DFT results

Q: What does HSE06 give for NaLuSeS (P2/m)?
A: The enthalpy of mixing ΔH$_{mix}$ from the R$\bar{3}$m end members NaLuSe$_2$ and NaLuS$_2$ is 11.04 meV/atom.